Computed values

r²SCAN gives P substituting for Ni at the (111) twin boundary in MnP-type NiSi (one solute atom per 1.14 nm²) (remark: not checked against measurements) an E$_{seg}$ at the most stable segregation site, relative to a substitutional site in bulk NiSi (negative if bound) of -1.47 eV.

r2SCAN+rVV10 predicts that Al substituting for Ni at the coincidence interface of Pnma NiSi(010) with two sheets of graphene (substituting for Ni 1.4 Å from the interface plane, one solute atom per 1.13 nm², matched at 4:21 surface cells, rotated by 12.6°, graphene strained by 2.4% and 1%) (remark: not checked against measurements; an idealized interface, with no sites tried inside the graphene) has a solute binding energy relative to a substitutional site in bulk NiSi, negative if bound of -2.05 eV.